First-principles data

## amorphous InGaZnO4, O atom (bonded to 2 In, 1 Ga and 1 Zn at 1.89 to 2.19 Å), defect-free, quenched sample 1
LAK on r²SCAN geometries results
remark: such values missed their lab check; a learned potential made the glass
¹⁷O QCC (C_Q): 2.49 MHz

## gaseous AlF3(PMe3), name: trifluoro(trimethylphosphine)aluminium
binary-encounter-Bethe (BEB) theory on Hartree-Fock orbitals with an ωB97M-V threshold results
remark: not checked against measurements
peak value of the total electron ionisation cross-section Q_ion: 15.4 Å²
E(σ_max) for electron-impact ionization: 89 eV

## SiF2_ads on molybdenum (110)
rev-vdW-DF2 results
remark: this method missed its lab check
E_ad (negative = bound): -2.40 eV
energy of formation from HF(g), SiH4(g) and H2(g): -3.50 eV

## Heusler Cu2HfAl (Fm-3m), r2SCAN structure
LAK + Boltzmann transport with a constant mean free path results
remark: the same calculation in r2SCAN missed its lab check
apparent carrier concentration from the magnitude of the mean Hall coefficient at 295 K: 2.87 ×10²² cm⁻³
μ_H/λ at 295 K (mean free path λ in nm): 1.82 cm²/Vs

## Ni_5 on α-cristobalite SiO2(101) with 4.9 F/nm², most stable configuration found, no reaction with the surface
r²SCAN+rVV10 results
remark: this method missed its lab check; rests on an intact structure that is metastable against reacting with the surface
energy to split into supported clusters of 3 and 2 atoms: 3.21 eV

## diamond cubic Si, aluminum–sulfur complex (Al_Si–S_Si), charge 0, spin 1/2, about Cs symmetry, nucleus: S with 2 Si at 2.30 Å and 1 Al at 2.43 Å, part of the defect, 2.76 Å from the atom with the most spin
HSE06 hybrid DFT results
quadrupole coupling constant (QCC) eQV_zz/h for sulfur-33: 12.9 MHz
asymmetry of the EFG tensor: 0.83
net unpaired spin inside the atomic Voronoi polyhedron: 0.063 electrons
local s-channel spin population (PAW-sphere projection): 0.031 electrons
local p-channel spin population (PAW-sphere projection): 0.008 electrons
d-projected spin magnetization within the atom's PAW sphere: 0.003 electrons

## gas-phase ion-pair formation e⁻ + SiH3(NHtBu) → SiH3⁻ + NHtBu⁺ (rearranged) + e⁻
PBE0-D3(BJ)//ωB97X-D3(BJ) results
remark: not checked against measurements
thermochemical threshold at 0 K: 7.54 eV

## CHNH2* → NH2* + CH* on Ru(10-15)
RPBE//rev-vdW-DF2 results
transition-state energy relative to the adsorbed reactant: 0.94 eV

## reaction Rh(acac)* → Rh* + acac* on Al/Rh-terminated RhAl(110), acac: acetylacetonate
optB88-vdW//rev-vdW-DF2 results
remark: this method puts whole depositions too far uphill
ΔE_rxn (species adsorbed separately): 0.30 eV

## substitutional Ta at a top-layer Si site of the Si-terminated IrSi(011) surface, indexed with b < a < c
RPBE on rescaled rev-vdW-DF2 geometries results
remark: the same calculation in rev-vdW-DF2 missed its lab check on pure metals; reference state: a whole plane shifted sideways, so it may depend on the slab's size
solute segregation energy (zero at the corresponding site 4.5 Å deep, negative where this site is more stable): 0.48 eV

## dissociation of gas-phase InF2I⁺ into InFI⁺ and F
ωB97M-V//ωB97X-D3(BJ) results
remark: not checked against measurements
D(0 K): 2.34 eV

## the gas-phase reaction WCl(NH2)5 → W(NH2)5 + Cl
a collision-limit estimate on r²SCAN-D4//PBE0-D3(BJ) results
remark: not checked against measurements
common logarithm of an upper bound on the high-pressure-limit rate constant in s⁻¹ at 200 °C: -14.5
common logarithm of an upper bound on the high-pressure-limit rate constant in s⁻¹ at 300 °C: -8.9
common logarithm of an upper bound on the high-pressure-limit rate constant in s⁻¹ at 400 °C: -4.9

## HNMe2 adsorbed on hydroxylated bixbyite In2O3(111), with 3.4 bridging OH per nm², intact molecule, surface coverage 0.56 nm^-2
r²SCAN+rVV10 results
remark: not checked against measurements
energy of adsorption, negative when adsorption is favorable: -1.36 eV

## gas-phase dissociative ionization e⁻ + GaMe2(CH2Ph) → GaMe2 + CH2Ph⁺ + 2 e⁻
B2GP-PLYP-D3(BJ)//ωB97X-D3(BJ) results
remark: not checked against measurements
thermochemical threshold at 0 K: 9.90 eV

## clean (100) surface of TiN, MoOCl4 adsorbed on a full inhibitor layer of pyridine (bound by pyridine → C5H4N* + ½ H2; 4.5 per nm²), in-plane cell area 1.78 nm²
r²SCAN+rVV10 results
remark: the adsorbed precursor is ionized, so this holds only at about one per cell
d_min(Cl_molecule–H_inhibitor): 2.60 Å
precursor Mo height relative to the top of the undisturbed layer (highest heavy atom): 2.1 Å
Bader charge of the adsorbate: -0.91 e

## gas-phase electron-impact dissociative ionization e + SnH(OH)3 → SnH(OH)2⁺ + OH + 2e
CCSD(T)//ωB97X-D3(BJ) results
remark: not checked against measurements
thermochemical threshold at 0 K: 11.64 eV

## the reaction C2H2* → 2 CH* on Si-terminated NiSi2(111)
optB88-vdW//rev-vdW-DF2 results
remark: not checked against measurements
ΔE_rxn (species adsorbed separately): 1.03 eV

## monoclinic HfO2 (P21/c), Si on Hf's site next to Sn on Hf's site, charge 0, C1 symmetry, local vibrational mode: the 2nd highest of 3
r2SCAN meta-GGA results
remark: its lab check passed, but had no case like this; may lie within the host's longitudinal optical band
harmonic vibrational wavenumber: 859 cm⁻¹
harmonic frequency with the defect's ²⁸Si replaced by ³⁰Si: 853 cm⁻¹

## gas-phase reaction SiCl4 → SiCl3 + Cl
CCSD(T)//PBE0-D3(BJ) results
BDE_298: 452.2 kJ/mol

## SiCl4 adsorbed on Si-terminated PtSi(011) (axes b < a < c) precovered with 15.8 Si per nm², slab cell with a surface area of 1.58 nm²
rev-vdW-DF2 results
remark: the search may have missed a lower arrangement of the layer
longest Cl–Si bond in the adsorbed species: 2.04 Å

## gas-phase dissociative ionization e⁻ + MgCpBr → MgBr⁺ + Cp + 2 e⁻
B2GP-PLYP-D3(BJ)//ωB97X-D3(BJ) results
remark: not checked against measurements
thermochemical threshold at 0 K: 11.22 eV

## Fe⁺ production in the gas phase through e⁻ + FeF → Fe⁺ + F + 2e⁻
r²SCAN-D4//ωB97X-D3(BJ) results
remark: not checked against measurements; a ground state's spin is unsure
thermochemical threshold at 0 K: 12.80 eV

## amorphous MoO3 with 4.1 OH per nm² (a model of molybdenum's native oxide), inhibitor layer of pyridine (bound by pyridine → C5H4N* + H*), 1.46 nm² cell
rev-vdW-DF2//r²SCAN+rVV10 results
remark: r2SCAN+rVV10 missed its lab check on layers' densities and losses; its electronic state is in doubt; not fully relaxed; one more molecule would fit; one patch of a glass that a learned potential made; sensitive to the site; some protons have moved; this layer may not form
mean reaction energy of the molecules added between 1.4 and 2 per nm²: -0.40 eV
mean reaction energy of the molecules added between 2 and 2.7 per nm²: -0.22 eV

## splitting of chemisorbed Al(C2H5)Cl into adsorbed Al(C2H5) and a chlorine adatom on Al-terminated θ-CuAl2(001)
optB88-vdW//rev-vdW-DF2 results
remark: this method puts whole depositions too far uphill
ΔE_rxn (species adsorbed separately): 0.32 eV